First-principles data

With r²SCAN, we obtain for an O atom (bonded to 1 In and 2 Ga; 2.78 Å from the defect) at an O vacancy holding two H (charge 0; as two H on metals; the missing O was bonded to 2 In and 1 Zn; nearest metals In at 2.0 Å, In at 2.1 Å, Zn at 2.2 Å, Ga at 2.9 Å and Zn at 3.3 Å) in amorphous InGaZnO4 (cooled at 3 K/ps) (remark: not checked against measurements; a learned potential made the glass; with the core hole its sign may differ) an initial-state oxygen 1s core-electron binding energy minus its mean value in the film without defects of -0.35 eV and an initial-state chemical shift of the O 1s XPS binding energy from the same atom's defect-free value of -0.27 eV.